First-principles data

crystal	symmetry	case	functional	true stress averaged over the two in-plane directions at ε_biax = 0.8% [GPa]	true stress averaged over the two in-plane directions at ε_biax = 2% [GPa]	true stress averaged over the two in-plane directions at ε_biax = 4% [GPa]	true stress averaged over the two in-plane directions at ε_biax = 6% [GPa]	true stress averaged over the two in-plane directions at ε_biax = 8% [GPa]	true stress averaged over the two in-plane directions at ε_biax = 10% [GPa]
tetragonal NbAl3	I4/mmm, tetragonal	D0₂₂, isotropic in-plane tension of (001), free to relax along the normal	DFT (PBEsol)	2.62	6.16	11.1	15.1	18.2	20.6